Computed values

Within r²SCAN+rVV10, Na5AsS4Cl2 (space group Amm2) is found to have an E above hull of 48 meV/atom, a cohesive energy of 3.26 eV/atom and a theoretical density of 2.23 g cm⁻³.